## the gas-phase protolysis WH2Cp2 + HN(CH3)2 → WH(N(CH3)2)Cp2 + H2
transition-state theory with Eckart tunneling on ωB97M-V//ωB97X-D3(BJ) results
remark: this method missed its lab check on rates
log₁₀[k_∞(100 °C)/(cm³ molec⁻¹ s⁻¹)]: -52.6
log₁₀[k_∞(200 °C)/(cm³ molec⁻¹ s⁻¹)]: -44.6
log₁₀[k_∞(300 °C)/(cm³ molec⁻¹ s⁻¹)]: -39.4
log₁₀[k_∞(400 °C)/(cm³ molec⁻¹ s⁻¹)]: -35.7

## a C dangling bond (backed by three C, a C on a Si site of the top layer) with added SH near the interface of SiO2 on the polar faces of 4H-SiC (model 4), 1.1 Å into the 4H-SiC from interface 1, the Si face, (0001), of 4H-SiC against SiO2
HISS results
remark: one site in one model; a lower structure may be missing; the passivant also bonds to other atoms; its rebonding leaves an atom further out short of a bond; its depth differs with its charge; the same calculation in HSE06 missed its lab check
E(+2/0) − E_V in terms of the 4H-SiC valence band edge: 0.16 eV

## amorphous gallium zinc oxide with an atomic Ga:Zn ratio of 2:1, O atom (of those within 4 Å) whose 1s level changes most at an O vacancy (charge 0)
LAK ΔSCF on r2SCAN geometries results
remark: not checked against measurements; a learned potential made the glass; some sites include a lasting rearrangement of the glass
O 1s ⟨ΔE_b⟩ over 32 sites (zero at the mean O binding energy of the film without defects): -0.15 eV
XPS binding-energy shift of O 1s from the oxygen average in the defect-free film (lowest value among 32 sites): -1.37 eV
O 1s binding energy minus its mean over O atoms in the defect-free film, highest of 32 sites: 0.86 eV
1-standard-deviation spread of the O 1s XPS chemical shift over 32 sites: 0.54 eV
ΔE_B(O 1s) averaged over the 11 sites with a first coordination shell of 2 Ga and 1 Zn, measured from the mean O value in the film without defects: -0.29 eV
avg. ΔBE(O 1s) (13 sites bonded to 3 Ga, vs. mean O BE of the defect-free film): 0.05 eV

## non-crystalline In–Ga–Zn oxide with [In]:[Ga]:[Zn] = 2:3:1, Ga atom (bonded to 4 O; 2.76 Å from the defect) at an O vacancy (charge +2; the missing O was bonded to 1 In and 2 Ga; nearest metals Ga at 2.2 Å, In at 2.2 Å, Ga at 2.8 Å, Zn at 3.0 Å and In at 3.1 Å)
HSE06 on r2SCAN geometries results
remark: such values missed their lab check; a learned potential made the glass
⁷¹Ga C_Q: 28.2 MHz